Calculated properties

## Ag2W6O19 (Cmc2_1)
HSE06 results
E_form: -1.88 eV atom⁻¹

## SrGdCoMnO6 (P1)
r2SCAN+U results
E_form: -2.50 eV atom⁻¹

## Mg5CrAs4 (P2_1/c)
r2SCAN+rVV10 results
E_form: -0.60 eV atom⁻¹

## Mn2VO5 (C2/c)
r2SCAN+U results
E_form: -2.20 eV atom⁻¹

## Sc6Fe16Si7 (I4/mmm)
r²SCAN results
E_form: -0.36 eV atom⁻¹

## Ca5Nb3O12 (P-1)
r²SCAN results
E_form: -3.17 eV atom⁻¹

## Rh3Si5 (C2/m), no spin
r²SCAN results
E_form: -0.56 eV atom⁻¹

## CaF2 (Fm-3m)
r²SCAN results
E_form: -4.25 eV atom⁻¹
expt.: formation enthalpy -1220 kJ/mol (298 K)

## TaNbSi2N6 (Pm)
r²SCAN results
E_form: -1.14 eV atom⁻¹

## Cd2TeSe (P-4m2)
r2SCAN+rVV10 results
E_form: -0.61 eV atom⁻¹

## LiInGe2 (P63/mmc)
r²SCAN results
E_form: -0.08 eV atom⁻¹

## Zn2TiMoN4 (P3m1)
r²SCAN results
E_form: -0.66 eV atom⁻¹

## RaRhCuH6 (P2_1/c)
r²SCAN results
E_form: -0.36 eV atom⁻¹

## MnGeBO5 (Pnnm)
r2SCAN+U results
E_form: -2.08 eV atom⁻¹

## Ga2ZrO3 (P2_1/c)
r²SCAN results
E_form: -2.41 eV atom⁻¹

## LaWO5 (P-1)
r2SCAN+rVV10 results
E_form: -2.79 eV atom⁻¹